MnSnNi10 [C2/m] by DFT-PBEsol => magnetic moment 0.59 Bohr magnetons per atom
Y2ScGaN4 [Pmmm] by DFT-r2SCAN => volume per atom 12.8 Å³ per atom